First-principles data

| Compound | System | Functional | Atomic spin population (Voronoi partitioning) [electrons] |
|---|---|---|---|
| baddeleyite-type HfO$_{2}$ | Zr–W defect pair (Zr$_{\mathrm{Hf}}$–W$_{\mathrm{Hf}}$), charge +1, spin 1/2, about C1 symmetry, nucleus: Hf with 7 O at 2.03 to 2.24 Å, 3.3 Å from the atom with the most spin | HSE06 hybrid DFT | 0.001 |